| Crystal | Space group | Case | Theory | Remark | Result |
|---|---|---|---|---|---|
| triclinic C₄H₆N₄O₃Se₂ | P1̄, no. 2 | - | r²SCAN+rVV10 | - | cell volume per atom 10.9 Å^3/atom |
| hexagonal TmCuGe | P6₃mc, no. 186 | +1.2% [112̄0] uniaxial strain | SevenNet-0 (machine-learned potential) | - | cell volume per atom 18.4 Å^3/atom |
| orthorhombic Nb₇C₂N₅ | Immm, no. 71 | Immm-ordered, unlike-pair fraction 29% | DFT (PBEsol) | - | DOS near EF (about ±0.4 eV) 0.461 states/eV per atom; energy difference ΔE with respect to the Immm arrangement having 48% dissimilar-atom pairs 7.622 meV/atom |
| SbNi2GaO6 | R3 | - | PBEsol+SOC | - | maximum local spin moment 1.434 μ_B; maximum absolute site-resolved orbital moment m_orb 0.132 μ_B |
| Ca4MgCdP2As2 | Cm | +0.5% biaxial strain in the (001) plane | r2SCAN meta-GGA | - | hole effective mass (harmonic mean over directions) 0.955 m_0; ΔE vs. the undeformed cell 0.365 meV/atom; mean in-plane stress (negative in compression) 0.540 GPa |
| monoclinic In₃GaSe₃S | Cm, no. 8 | (100) in-plane biaxial strain of +1% | HSE06+D3 | - | first-shell Se bond distance (max.) 2.660 angstrom; out-of-plane strain normal to (100) -0.693 % |
| hexagonal Zr₄RuAlC₂ | P6̄m2, no. 187 | P = 8 GPa | WC | - | theoretical electronic band gap 0.00 eV |
| Ga2SSe2 | R3m | - | r²SCAN+rVV10 | doubtful: it includes the strain energy of another functional's geometry | formation energy from the elements -0.58 eV per atom |
| trigonal SiSn | P3m1, no. 156 | (0001) in-plane biaxial strain of -2.25% | DFT-LDA | - | theoretical electronic band gap 0.26 eV |
| trigonal ZrWSnS₆ | P3m1, no. 156 | - | HSE06 hybrid DFT | - | theoretical electronic band gap 0.00 eV |
| tetragonal MnNi₂InN | P4/mmm, no. 123 | - | DFT (PBEsol) | - | cell parameter a 3.875 angstrom; mean distance d_avg of the 2 nearest atoms from the Ni site 1.937 angstrom |
| hexagonal YCu₃B₂ | P6/mmm, no. 191 | - | DFT (PBEsol) | - | cell volume per atom 11.7 Å^3/atom |